1. gold, neutral H in an interstitial position, cell size N_atoms = 27: r2SCAN (remark: doubtful: the k-mesh, or the interpolation on it, may be too coarse) density of electronic states g(E) within roughly 0.4 eV on either side of the Fermi level 0.268 states/eV per atom
2. Ta2NbGe6 (space group No. 21), vanadium at the Ta position, 1/8 substitution: PBE density of electronic states g(E) within roughly 0.4 eV on either side of the Fermi level 0.366 states/eV per atom
3. omega-phase titanium, Hf at a substitutional site (11-fold site), dopant: Hf, 2.78%: PBEsol density of electronic states g(E) within roughly 0.4 eV on either side of the Fermi level 1.131 states/eV per atom
4. B2 nickel monoaluminide, Ga at the Al position, dopant: Ga, 3.12%: PBEsol density of electronic states g(E) within roughly 0.4 eV on either side of the Fermi level 0.466 states/eV per atom
5. ZrTaSnSe2S4, 2D slab: PBE density of electronic states g(E) within roughly 0.4 eV on either side of the Fermi level 0.267 states/eV per atom, alloy formation energy referenced to the corresponding ZrTaSnS6 and ZrTaSnSe6 sheets -0.327 meV/atom
6. Ta3Pb (space group No. 223), Hf at the Ta position, 1/24 substitution: PBE (remark: doubtful) density of electronic states g(E) within roughly 0.4 eV on either side of the Fermi level 0.914 states/eV per atom
7. ordered WGe0.5Si1.5 (space group No. 39): vdW-DF-cx density of electronic states g(E) within roughly 0.4 eV on either side of the Fermi level 0.139 states/eV per atom
8. KNaPbN2 (space group No. 115): PBEsol density of electronic states g(E) within roughly 0.4 eV on either side of the Fermi level 0.320 states/eV per atom
9. TiTaSi4 (space group No. 38), Ge at the Si position (site 3 of 4), dopant: Ge, 5%: PBEsol density of electronic states g(E) within roughly 0.4 eV on either side of the Fermi level 0.408 states/eV per atom
10. GaSnTe2 (space group No. 123), neutral Sn vacancy, cell size N_atoms = 32: LDA density of electronic states g(E) within roughly 0.4 eV on either side of the Fermi level 0.509 states/eV per atom
11. AuCu3-type YSn3, neutral Sn interstitial, cell size N_atoms = 32: revTPSS density of electronic states g(E) within roughly 0.4 eV on either side of the Fermi level 0.525 states/eV per atom
12. TiSnSe4 (space group No. 10): r2SCAN density of electronic states g(E) within roughly 0.4 eV on either side of the Fermi level 0.245 states/eV per atom
13. CaZn2Sb2 (space group No. 164), As at the Sb position, 1/12 substitution: PBEsol density of electronic states g(E) within roughly 0.4 eV on either side of the Fermi level 0.066 states/eV per atom
14. AuAg3Cu8Sn4 (space group Cm), Pt substituting for Ag (next to 1 Ag, 7 Cu and 4 Sn), 1 in 6: PBE density of electronic states g(E) within roughly 0.4 eV on either side of the Fermi level 0.305 states/eV per atom
15. CoNiAl2 (space group No. 123), Au at the Ni position, dopant: Au, 12.5%: PBE density of electronic states g(E) within roughly 0.4 eV on either side of the Fermi level 0.462 states/eV per atom, spin polarisation near the Fermi level 7.67 %, total magnetization of the cell 4.971 μB, highest spin magnetic moment among all atomic sites 0.636 μB
16. chromium monotelluride (space group No. 225): vdW-DF-C09 density of electronic states g(E) within roughly 0.4 eV on either side of the Fermi level 0.445 states/eV per atom, spin polarisation near the Fermi level 93.68 %, highest spin magnetic moment among all atomic sites 4.073 μB; vs lab value: CrTe (NiAs type, P63/mmc): ordered moment 2.45 μB (for Cr)